First-principles data

AlZrSb₂ in No. 38; DFT-r2SCAN; average partial charge on zirconium by Bader partitioning 1.38 e; average partial charge on aluminum by Bader partitioning 0.95 e; average partial charge on antimony by Bader partitioning -1.17 e
LiPb2InO6 in R3; DFT-r2SCAN; average partial charge on lithium by Bader partitioning 0.91 e; average partial charge on lead by Bader partitioning 2.11 e; average partial charge on indium by Bader partitioning 1.94 e; average partial charge on oxygen by Bader partitioning -1.18 e
rubidium iron molybdate (RbFeMo₂O₈) in No. 164; r²SCAN+U; average partial charge on rubidium by Bader partitioning 0.90 e; average partial charge on iron by Bader partitioning 2.07 e; average partial charge on molybdenum by Bader partitioning 2.77 e; average partial charge on oxygen by Bader partitioning -1.06 e
Al₄CoBa in No. 51; DFT-r2SCAN; average partial charge on barium by Bader partitioning 1.11 e; average partial charge on cobalt by Bader partitioning -4.22 e; average partial charge on aluminum by Bader partitioning 0.78 e
Cu₅PdLa₂ in No. 63; DFT-r2SCAN; average partial charge on lanthanum by Bader partitioning 1.49 e; average partial charge on palladium by Bader partitioning -1.14 e; average partial charge on copper by Bader partitioning -0.37 e
Au2O(TeO3)2 in Pba2; r²SCAN+rVV10; average partial charge on gold by Bader partitioning 1.25 e; average partial charge on tellurium by Bader partitioning 2.38 e; average partial charge on oxygen by Bader partitioning -1.04 e
Fe₂Sr₂OSe₂F₂ in No. 139; DFT-r2SCAN; average partial charge on strontium by Bader partitioning 1.63 e; average partial charge on iron by Bader partitioning 1.14 e; average partial charge on oxygen by Bader partitioning -1.35 e; average partial charge on selenium by Bader partitioning -1.23 e; average partial charge on fluorine by Bader partitioning -0.87 e
AgYBaTe₃ in No. 12; r²SCAN+rVV10; average partial charge on silver by Bader partitioning 0.15 e; average partial charge on barium by Bader partitioning 1.40 e; average partial charge on yttrium by Bader partitioning 1.87 e; average partial charge on tellurium by Bader partitioning -1.14 e
CrGaO₃ in No. 15; r²SCAN+U; average partial charge on gallium by Bader partitioning 1.94 e; average partial charge on chromium by Bader partitioning 1.90 e; average partial charge on oxygen by Bader partitioning -1.28 e
AuRhMg₃ in No. 63; DFT-r2SCAN; average partial charge on magnesium by Bader partitioning 1.53 e; average partial charge on rhodium by Bader partitioning -2.29 e; average partial charge on gold by Bader partitioning -2.29 e
LuTlS₂ in No. 166; DFT-r2SCAN; average partial charge on thallium by Bader partitioning 0.62 e; average partial charge on lutetium by Bader partitioning 1.99 e; average partial charge on sulfur by Bader partitioning -1.31 e
ScBaSi in No. 129; DFT-r2SCAN; average partial charge on barium by Bader partitioning 1.00 e; average partial charge on scandium by Bader partitioning 1.40 e; average partial charge on silicon by Bader partitioning -2.40 e
AuV₂Ti in No. 40; DFT-r2SCAN; average partial charge on titanium by Bader partitioning 1.13 e; average partial charge on vanadium by Bader partitioning 0.52 e; average partial charge on gold by Bader partitioning -2.17 e
MnZr₂Si₂ in No. 12; DFT-r2SCAN; average partial charge on zirconium by Bader partitioning 1.37 e; average partial charge on manganese by Bader partitioning 0.00 e; average partial charge on silicon by Bader partitioning -1.38 e
Ga₅Zn₂Mg in No. 71; DFT-r2SCAN; average partial charge on magnesium by Bader partitioning 1.41 e; average partial charge on zinc by Bader partitioning -0.38 e; average partial charge on gallium by Bader partitioning -0.13 e
C14H8N2 in P21/c; r²SCAN+rVV10; average partial charge on carbon by Bader partitioning 0.15 e; average partial charge on hydrogen by Bader partitioning 0.06 e; average partial charge on nitrogen by Bader partitioning -1.30 e